Calculated properties

transition-state theory on r2SCAN+rVV10 run on amorphous Al2O3 with an OH density of 7.2 per nm², holding the product of O-H* + MoO2Br2 → O-MoO2Br* + HBr, H2 adsorbed, 10 Pa gas pressure, 1.11 nm² cell (remark: not checked against measurements; one patch of a glass that a learned potential made; the slab has a lower form) finished: base-10 logarithm of the equilibrium fractional coverage of the intact adsorbate at 250 °C, without reactions = -7.7
transition-state theory on r2SCAN+rVV10 run on Si(100)-(2×1), with one OH and one H on each dimer, and every OH on the same side of the row, reaction O-H* + Hf(NEtMe)4 → O-Hf(NEtMe)3* + HNEtMe (Hf(NEtMe)4 = tetrakis(ethylmethylamido)hafnium), 1.18 nm² cell, gas at 10 Pa (remark: not checked against measurements; an upper limit) finished: E_a for desorption of the gaseous product (Arrhenius, 250 °C) = 0.79 eV, log10(A_des / s⁻¹) for the gaseous product at 250 °C = 19.3, common logarithm of k_des in s⁻¹ for the volatile product at 250 °C = 11.8
r2SCAN+rVV10 run on bare TiSi2(001) in the C54 phase, H2 adsorbed on a full inhibitor layer of pyridine (bound by pyridine → C5H4N* + H*; 3.8 per nm²), cell footprint 1.57 nm² (remark: the slab has a lower form) finished: change in surface dipole moment per simulation cell upon adsorption (positive when its positive end faces outward) = 0.01 e Å, adsorption-induced work function change = -0.01 eV, ZPE correction to the adsorption energy = 0.15 eV, entropy change on adsorption (harmonic approximation, 250 °C, 1 bar) = -123 J/(mol K)
transition-state theory on rev-vdW-DF2//r2SCAN+rVV10 run on a-MoO3 surface (4.1 OH nm⁻²) representing the native oxide of molybdenum, H2O adsorbed on a full inhibitor layer of bis(dimethylamino)dimethylsilane (bound by SiMe2(NMe2)2 + H* → SiC4H12N* + C2H7N; 2.0 per nm²), cell footprint 1.46 nm² (remark: r2SCAN+rVV10 missed its lab check on layers' densities and losses; one patch of a glass that a learned potential made) finished: Arrhenius E_des for intact molecular desorption at 250 °C = 0.63 eV, log10 of the rate constant for non-dissociative desorption in s⁻¹ at 150 °C = 9.0, log10 of the rate constant for non-dissociative desorption in s⁻¹ at 250 °C = 10.5, log10 of the rate constant for non-dissociative desorption in s⁻¹ at 350 °C = 11.4, log10 of the rate constant for non-dissociative desorption in s⁻¹ at 450 °C = 12.1